(110)-oriented tungsten with 7.1 × 10¹⁴ chlorine atoms/cm² added to its bare surface, recoil ejection of WCl from the surface, WCl with its shared ligands kicked outward normal to the surface, its W bonded to 10 surface W and 1 surface Cl atoms, its Cl atoms making 2 bonds to surface W, W 1.93 Å under the uppermost atom, 0.85 nm², 0 K, one run at 12.68 eV recoil
functional: r²SCAN molecular dynamics
height gain of the WCl after 176.33 fs: 3.50 Å
height gain of the WCl after 241.58 fs: 4.02 Å
height gain of the WCl after 330.89 fs: 4.51 Å